Hf₂TiC₃ (space group I4/mmm), B_C (next to 5 Hf and 1 Ti), 1 out of 15
functional: optB86b-vdW
remark: doubtful: it includes the strain energy of another functional's geometry
ΔE_sub: 1.34 eV

CuInSTe (space group R3m), Ni_Cu, 1 out of 7
functional: r2SCAN
ΔE_sub: 0.19 eV

ordered Hf₀.₅Zr₀.₂₅Ti₀.₂₅Si (space group Pm), Bi_Si (site 1 of 4), 1 out of 16
functional: PBE
ΔE_sub: 3.42 eV

Si₆C₅Ge (space group Pmm2), Ga_Si (site 1 of 4), 1 out of 24
functional: PET-OMAD-S (machine-learned potential)
ΔE_sub: 0.82 eV

Cu₃AsSe₄ (space group I-42m), Zn_Cu (site 1 of 2), 1 out of 12
functional: PBEsol
ΔE_sub: -0.59 eV

ordered BaZr₀.₅Ti₀.₅O₃ (space group P4mm), N_O (next to 1 Ti), 1 out of 24
functional: SevenNet-l3i5 (machine-learned potential)
ΔE_sub: 5.03 eV

corundum (Al₂O₃), P_O, 1 out of 24
functional: PBE
ΔE_sub: 9.81 eV

PtCuAl4 (space group R-3m), Cd substituting for Al (4-fold site), 1 in 16
functional: r2SCAN
ΔE_sub: 1.26 eV